compound	space group	system	observed	theory	remark	result
MoCoPt₂	P1̄	-	-	r2SCAN meta-GGA	the magnetic order is undecided	net spin moment 0.45 Bohr magnetons per atom
CsBaSi₂NH₆F₂₂	P1	-	-	HSE06 hybrid DFT	-	theoretical VBM–CBM gap 6.89 eV
Be19B2C9	P63mc	-	-	GGA-PBEsol	-	volume per atom 6.7 Å³/atom
Tb2FeGa8	P4/mmm	-	-	r2SCAN meta-GGA	-	bulk modulus 79 GPa
Ni₂Te₃O₈	C2/c	-	-	a test of r²SCAN+U's magnetic order (no splitting calculated)	-	HSE06-calculated average altermagnetic (AM) splitting of opposite-spin bands 0.000 eV
Cu₃VO₃	P3̄	-	-	r²SCAN+U	-	volume per atom 11.1 Å³/atom
NiInO₃	Cc	-	-	r²SCAN+U	-	formation enthalpy -1.36 eV/atom
NaMo₄O₁₂	I4̄2m	-	-	r²SCAN+U	-	net spin moment 0.00 Bohr magnetons per atom
Au₃IrOF₄	P1	-	-	r²SCAN+rVV10	-	ρ_calc 11.61 g/cm3; decomposition energy (negative if stable) 29 meV atom⁻¹; E_coh 3.78 eV/atom; N(EF) 0.25 per eV per atom
SrI2-type CaCl₂	-	-	-	r2SCAN meta-GGA	-	shear modulus μ 18 GPa; Young's modulus 46 GPa
NiFeNbO₄F₂	Pm	-	-	r²SCAN+U	-	shear modulus μ 71 GPa; Young's modulus 186 GPa
Fe2O3	Ia-3	-	Fe2O3 (R-3c): formation enthalpy = -824.2 kJ/mol	r²SCAN+U	-	formation enthalpy -1.66 eV/atom
Zr3B4	Immm	-	-	r2SCAN meta-GGA	-	volume per atom 12.1 Å³/atom
Ta6Mo12Ga5AlB24	Pmm2	-	-	r2SCAN meta-GGA	-	formation enthalpy -0.54 eV/atom
KCuS	Cmcm	light: 450, lifetime: 1, gap: HSE06, bands: semilocal	-	a photovoltaic cell's simulation (drift-diffusion, with HSE06's gap and AMSET on r²SCAN's bands)	-	ηPV (450 nm laser illumination) 66.8 %; open-circuit photovoltage under laser excitation at 450 nm 2.13 V; short-circuit current per unit incident power under 450 nm laser illumination 354 mA/W; J–V curve fill factor at a laser wavelength of 450 nm 89 %
Bi2PdHfO6	P21/c	-	-	r²SCAN+rVV10	-	net spin moment 0.00 Bohr magnetons per atom
Ta2MoN	Amm2	-	-	r2SCAN meta-GGA	-	ρ_calc 14.12 g/cm3; decomposition energy (negative if stable) 165 meV atom⁻¹; E_coh 7.21 eV/atom; N(EF) 0.37 per eV per atom
PaSc₃Ir₄Sb₄	P4̄3m	(310)-oriented surface	-	r2SCAN meta-GGA	-	surface energy 1.38 J/m^2
Cu₃FeO₆	Ia3̄	-	-	r²SCAN+U	-	net spin moment 0.50 Bohr magnetons per atom
YCuNiS₄	Pm	-	-	r²SCAN+rVV10	-	ρ_calc 4.56 g/cm3; decomposition energy (negative if stable) 87 meV atom⁻¹; E_coh 4.72 eV/atom; N(EF) 0.01 per eV per atom
HfMnSn₂	P2₁	-	-	r2SCAN meta-GGA	-	formation enthalpy -0.13 eV/atom
Ti₂V₄Mo₃C₉	P6̄m2	-	-	r2SCAN meta-GGA	-	bulk modulus 311 GPa
Ce2ReIr3	P63/mmc	no spin	-	r2SCAN meta-GGA	-	formation enthalpy -0.65 eV/atom
Ca3P2	R-3c	-	-	r2SCAN meta-GGA	-	net spin moment 0.00 Bohr magnetons per atom